According to transition-state theory on optB88-vdW//r²SCAN+rVV10, the reaction [C2H5O]* + RuCp2 → C5H5* + [C2H5O]Ru(C5H5) (RuCp2 = bis(cyclopentadienyl)ruthenium) at a full inhibitor layer of ethanol (bound by EtOH → C2H5O* + ½ H2; 6.7 per nm²), less one molecule per cell, on clean TiN(100) (1.78 nm² cell, gas at 10 Pa) (remark: not checked against measurements; a lower path may exist; from a constrained structure, not a true saddle; its electronic state is in doubt; the final products' energy is unknown; with estimated vibrations) has a log10 of the net rate per site in s⁻¹, ignoring competing reactions (150 °C) of -45.2, a log10 of the net rate per site in s⁻¹, ignoring competing reactions (250 °C) of -36.5 and a log10 of the net rate per site in s⁻¹, ignoring competing reactions (350 °C) of -30.6.
At the ωB97M(2)//PBE0-D3(BJ) level, the gas-phase reaction WCl5(OMe) → WCl5 + OMe (remark: not checked against measurements; spin-orbit coupling is treated only roughly) shows a bond dissociation enthalpy at 298 K of 278.1 kJ/mol.